DFT results

Compound	Space group	Case	Theory	Heat of solution of Sr [eV]	Heat of solution of Sr at saturation [eV]	Change of volume by one atom of Sr [Å³]
ordered Hf0.25Zr0.75C	Pm-3m	dilute Sr impurity	DFT-r2SCAN	4.09	4.38	10.9
YZr2N3	I4/mmm	dilute Sr impurity	DFT-r2SCAN	-0.49	0.44	9.3
Zr3Ru4Ga	P4/mmm	dilute Sr impurity	DFT-PBEsol	2.18	2.20	13.0
Hf4C3N	R-3m	dilute Sr impurity	DFT-r2SCAN	1.96	2.42	9.9
ScHf5N5	C2/m	dilute Sr impurity	DFT-r2SCAN	2.39	2.39	9.4